Compound	Symmetry	Functional	Closest interatomic contact involving indium [Å]
In2S3	No. 12	r2SCAN	2.569